{"formula": "AgAuF4", "sg": "Fddd", "xc": "r²SCAN", "highest polar longitudinal frequency [cm-1]": 590}
{"formula": "tetragonal PtSnO4", "sg": "I4_1md, #109", "xc": "r²SCAN", "highest polar longitudinal frequency [cm-1]": 752}
{"formula": "monoclinic BaZnGaF7", "sg": "P2_1/c, #14", "xc": "r²SCAN", "highest polar longitudinal frequency [cm-1]": 571}
{"formula": "CsTmSiS4", "sg": "P212121", "xc": "r2SCAN and r2SCAN+rVV10", "highest polar longitudinal frequency [cm-1]": 589}
{"formula": "orthorhombic Nb2Pt3S8", "sg": "Pbam, #55", "xc": "r²SCAN", "highest polar longitudinal frequency [cm-1]": 405}
{"formula": "orthorhombic silica (SiO2)", "sg": "C222_1, #20", "xc": "r²SCAN", "highest polar longitudinal frequency [cm-1]": 1284}
{"formula": "trigonal YBiO2S", "sg": "P3m1, #156", "xc": "r²SCAN", "highest polar longitudinal frequency [cm-1]": 531}
{"formula": "beta-lithium sodium sulfate", "sg": "P31c, #159", "xc": "r²SCAN", "highest polar longitudinal frequency [cm-1]": 1217}
{"formula": "monoclinic YBiO3", "sg": "C2/c, #15", "xc": "r²SCAN", "highest polar longitudinal frequency [cm-1]": 614}
{"formula": "triclinic GaPTeSe3", "sg": "P1, #1", "xc": "r2SCAN and r2SCAN+rVV10", "highest polar longitudinal frequency [cm-1]": 420}
{"formula": "orthorhombic GeAsS", "sg": "Pnna, #52", "xc": "r2SCAN and r2SCAN+rVV10", "highest polar longitudinal frequency [cm-1]": 415}
{"formula": "orthorhombic Ba2TiS4", "sg": "Pnma, #62", "xc": "r2SCAN and r2SCAN+rVV10", "highest polar longitudinal frequency [cm-1]": 505}
{"formula": "chalcopyrite BeSnN2", "xc": "r²SCAN", "highest polar longitudinal frequency [cm-1]": 803}
{"formula": "Ca3Se2S", "sg": "Immm", "xc": "r2SCAN and r2SCAN+rVV10", "highest polar longitudinal frequency [cm-1]": 309}
{"formula": "Bi2GeSe4", "sg": "R3m", "xc": "r2SCAN and r2SCAN+rVV10", "highest polar longitudinal frequency [cm-1]": 202}
{"formula": "Sr4NiO6", "sg": "R-3c", "xc": "r2SCAN+U", "highest polar longitudinal frequency [cm-1]": 552}
{"formula": "HgAs2O6", "sg": "P-31m", "xc": "r²SCAN", "highest polar longitudinal frequency [cm-1]": 751}
{"formula": "Nb2Si2O8(SO4)", "sg": "Cc", "xc": "r²SCAN", "highest polar longitudinal frequency [cm-1]": 1268}
{"formula": "rhombohedral NaBa3BiO6", "sg": "R-3c, #167", "xc": "r²SCAN", "highest polar longitudinal frequency [cm-1]": 552}
{"formula": "Ba2MnSnO6", "sg": "Fm-3m", "xc": "r2SCAN+U and HSE06", "highest polar longitudinal frequency [cm-1]": 685}
{"formula": "Dy3NS3", "sg": "Pnma", "xc": "r²SCAN", "highest polar longitudinal frequency [cm-1]": 630}
{"formula": "cubic barium stannate", "sg": "Pm-3m, #221", "xc": "r²SCAN", "highest polar longitudinal frequency [cm-1]": 710}
{"formula": "monoclinic Hf2(PO4)2(SO4)", "sg": "Cc, #9", "xc": "r²SCAN", "highest polar longitudinal frequency [cm-1]": 1278}
{"formula": "β-InSe", "sg": "P63/mmc", "xc": "r2SCAN and r2SCAN+rVV10", "highest polar longitudinal frequency [cm-1]": 212}
{"formula": "thiospinel FeSc2S4", "xc": "r2SCAN+U and PBEsol+U", "highest polar longitudinal frequency [cm-1]": 388}
{"formula": "monoclinic Li5TaO5", "sg": "C2/c, #15", "xc": "r²SCAN", "highest polar longitudinal frequency [cm-1]": 845}
{"formula": "Ge3SiO8", "sg": "P3221", "xc": "r²SCAN", "highest polar longitudinal frequency [cm-1]": 1090}
{"formula": "rhombohedral InAlAs2", "sg": "R3m, #160", "xc": "r2SCAN and r2SCAN+rVV10", "highest polar longitudinal frequency [cm-1]": 378}
{"formula": "orthorhombic Ba5Fe4S11", "sg": "Pmn2_1, #31", "xc": "r2SCAN+rVV10 and HSE06", "highest polar longitudinal frequency [cm-1]": 416}
{"formula": "α-LiAlSiO4", "sg": "R3, #146", "xc": "r²SCAN", "highest polar longitudinal frequency [cm-1]": 1093}
{"formula": "Mg3As2", "sg": "Ia-3", "xc": "r²SCAN", "highest polar longitudinal frequency [cm-1]": 327}
{"formula": "orthorhombic La2AgGaS5", "sg": "Cmc2_1, #36", "xc": "r²SCAN", "highest polar longitudinal frequency [cm-1]": 375}